Calculated properties

When an O atom (bonded to 3 In and 1 Zn; 3.64 Å from the defect) at an O vacancy holding one H (charge -1; as H on metal; the missing O was bonded to 2 Ga and 1 Zn; nearest metals Zn at 1.5 Å, Ga at 1.7 Å, Ga at 2.1 Å, In at 3.3 Å and In at 3.8 Å) in InGaZnO4 (amorphous, low density, 5.24 g/cm³) is calculated with LAK on r2SCAN geometries (remark: such values missed their lab check; a learned potential made the glass; metals trap two of the electrons, and in HSE06 such forms are almost never as stable as charge +1), the C_Q (e²qQ/h) of ¹⁷O is 3.41 MHz.